{"compound": "Li2In2SiS6", "space_group": "Cc", "system": "electrons", "method": "r2SCAN+SOC", "thermopower at 900 K for a doping level of 1e+21 cm⁻³ [μV/K]": -44}